DFT results

Crystal  Symmetry  Case  Theory  Result
MnS2 (manganese disulfide)  P-1  isolated sheet, 1 layer  DFT (PBE)  ionization energy 5.7 eV
(001)-oriented TiGe2O6 surface  C2  5.8 Å film  RPBE  calculated VBM–CBM gap 2.5 eV